Q: What does r²SCAN give for the Li interstitial in gallium arsenide (charge +1, atom: As with 4 Ga at 2.48 to 2.50 Å and 1 Li at 2.50 Å, 2.5 Å from the defect)?
A: The QTAIM atomic charge of As in the ground state is -0.81 e and the Δq_Bader(As) relative to the pristine bulk is -0.14 e.